amorphous SiO2 film surface with an areal OH density of 4.1/nm², reaction O-H* + HfCp2Cl2 → O-Hf(C5H5)Cl2* + CpH (HfCp2Cl2 = dichlorobis(cyclopentadienyl)hafnium), 1.45 nm² cell, gas at 10 Pa by transition-state theory on rev-vdW-DF2//r2SCAN+rVV10 (remark: this method missed its lab check on sticking probabilities; a higher saddle may lie on the way; one patch of a glass that a learned potential made; the adsorbed and transition states count from slightly different forms of the surface; the slab has a lower form; with estimated vibrations) -> log10(k/s⁻¹) from the adsorbed state at 250 °C -1.2
clean ruthenium (0001) surface, reaction Ru(tmm)(CO)3 → Ru(tmm)(CO)2* + CO* (Ru(tmm)(CO)3 = tricarbonyl(trimethylenemethane)ruthenium) at a full inhibitor layer of benzaldehyde (bound by benzaldehyde → C7H5O* + ½ H2; 2.5 per nm²), 1.57 nm² cell, gas at 10 Pa by transition-state theory on optB88-vdW//r2SCAN+rVV10 (remark: not checked against measurements; from a constrained structure, not a true saddle; other bonds change too; the inhibitors move aside, over an unknown barrier; the top may be a constrained point on the way into the layer; with estimated vibrations) -> log10(k/s⁻¹) from the adsorbed state at 250 °C -13.0
clean copper (111) surface, reaction [C5HF6O2]* + HfCp(NMe2)3 → NMe2* + [C5HF6O2]Hf(C5H5)(NMe2)2* (HfCp(NMe2)3 = (cyclopentadienyl)tris(dimethylamido)hafnium) at a full inhibitor layer of hexafluoroacetylacetone (enol) (bound by Hhfac → C5HO2F6* + ½ H2; 2.7 per nm²), less one molecule per cell,, 1.48 nm² cell, gas at 10 Pa by transition-state theory on rev-vdW-DF2//r2SCAN+rVV10 (remark: not checked against measurements; with estimated vibrations) -> log10(k/s⁻¹) from the adsorbed state at 250 °C -2.6
silicon (100) surface, 2×1 dimer reconstruction, with one hydrogen atom on each dimer atom, reaction MoOF4 → MoOF4* (in which the surface's Si-H bond parts), 1.18 nm² cell, gas at 10 Pa by transition-state theory on rev-vdW-DF2//r2SCAN+rVV10 (remark: this method missed its lab check on sticking probabilities; a higher saddle may lie on the way; a spin crossing wasn't calculated; an electron probably moves on adsorption; its electronic state is in doubt; the path was followed in a higher electronic state; with estimated vibrations) -> log10(k/s⁻¹) from the adsorbed state at 250 °C 0.6
amorphous Al2O3 film surface with an areal OH density of 7.2/nm², reaction O-[C3H9Si]* + MoOF4 → O-MoOF3* + [C3H9Si]F at a full inhibitor layer of (dimethylamino)trimethylsilane (bound by SiMe3(NMe2) + H* → SiC3H9* + C2H7N; 2.7 per nm²), 1.11 nm² cell, gas at 10 Pa by transition-state theory on HSE06-D3(BJ)//r2SCAN+rVV10 (remark: not checked against measurements; an unconfirmed saddle; one patch of a glass that a learned potential made; the slab has a lower form; with estimated vibrations) -> log10(k/s⁻¹) from the adsorbed state at 400 °C 3.3
amorphous Si3N4 with 4.3 NH2 and 4.3 NH per nm², reaction RuO4 → RuO4* (in which the surface's Si-N bond parts) at a full inhibitor layer of trichloro(propyl)silane (bound by Si(nPr)Cl3 + H* → SiC3H7Cl2* + HCl; 2.6 per nm²), 1.16 nm² cell, gas at 10 Pa by transition-state theory on rev-vdW-DF2//r2SCAN+rVV10 (remark: not checked against measurements; from a constrained structure, not a true saddle; its edge-sharing tetrahedra may be unusually reactive; its electronic state is in doubt; one patch of a glass that a learned potential made; the slab has a lower form; with estimated vibrations) -> log10(k/s⁻¹) from the adsorbed state at 250 °C -27.3
amorphous HfO2 film surface with an areal OH density of 6.7/nm², reaction O-[C4H12NSi]* + Hf(NMe2)4 → O-Hf(NMe2)3* + [C4H12NSi]NMe2 (Hf(NMe2)4 = tetrakis(dimethylamido)hafnium) at a full inhibitor layer of bis(dimethylamino)dimethylsilane (bound by SiMe2(NMe2)2 + H* → SiC4H12N* + C2H7N; 1.7 per nm²), less one molecule per cell,, 1.19 nm² cell, gas at 10 Pa by transition-state theory on HSE06-D3(BJ)//r2SCAN+rVV10 (remark: not checked against measurements; from a constrained structure, not a true saddle; one patch of a glass that a learned potential made; with estimated vibrations) -> log10(k/s⁻¹) from the adsorbed state at 250 °C -7.2
bare TiN(100), reaction RuCp2 → C10H9Ru* + H* (by C-H scission, with the H going to the surface's N; RuCp2 = bis(cyclopentadienyl)ruthenium) at a full inhibitor layer of butylphosphonic acid (bound by BuPO3H2 → PC4H10O3* + ½ H2; 5.6 per nm²), less one molecule per cell,, 1.78 nm² cell, gas at 10 Pa by transition-state theory on optB88-vdW//r2SCAN+rVV10 (remark: not checked against measurements; a structure isn't fully relaxed; from a constrained structure, not a true saddle; with estimated vibrations) -> log10(k/s⁻¹) from the adsorbed state at 250 °C -35.8
clean tungsten (110) surface, reaction [CHO2]* + HfCp(NMe2)3 → NMe2* + [CHO2]Hf(C5H5)(NMe2)2* (HfCp(NMe2)3 = (cyclopentadienyl)tris(dimethylamido)hafnium) at a full inhibitor layer of HCOOH (bound by HCOOH → CHO2* + ½ H2; 7.4 per nm²), 1.48 nm² cell, gas at 10 Pa by transition-state theory on rev-vdW-DF2//r2SCAN+rVV10 (remark: not checked against measurements; from a constrained structure, not a true saddle; with estimated vibrations) -> log10(k/s⁻¹) from the adsorbed state at 250 °C -37.7
OH-covered Cu2O(100) (5.6 bridging OH per nm²), a model for native Cu oxide, reaction C6H11* + H2O → C6H12O + H* at a full inhibitor layer of 3-hexyne (bound by hexyne + H* → C6H11*; 2.8 per nm²), 1.43 nm² cell, gas at 10 Pa by transition-state theory on HSE06-D3(BJ)//r2SCAN+rVV10 (remark: r2SCAN+rVV10 missed its lab check on layers' densities and losses; a higher saddle may lie on the way; with estimated vibrations) -> log10(k/s⁻¹) from the adsorbed state at 250 °C -10.1
clean molybdenum (110) surface, reaction SiH3(NiPr2) → SiH3* + NiPr2* (SiH3(NiPr2) = (diisopropylamino)silane) at a full inhibitor layer of aniline (bound by aniline → C6H6N* + ½ H2; 2.6 per nm²), 1.54 nm² cell, gas at 10 Pa by transition-state theory on optB88-vdW//r2SCAN+rVV10 (remark: not checked against measurements; from a constrained structure, not a true saddle; the inhibitors move aside, over an unknown barrier; with estimated vibrations) -> log10(k/s⁻¹) from the adsorbed state at 250 °C -35.9